Calculated properties

Ce2Co3Si in P6_3/mmc, hexagonal was studied in PBE, where its crystal density equals 8.74 g/cm3, its crystal binding energy relative to isolated atoms equals 5.22 eV/atom and its total DOS at the Fermi energy equals 0.90 per eV per atom. Ho3Hg in P2_1/m, monoclinic was studied in r²SCAN, where its average volume per atom equals 28 Å3/atom.